Simulation summary

HgInGaTe4 (Aem2)
functional: PBE0@PBE
theoretical minimum direct band gap: 1.648 eV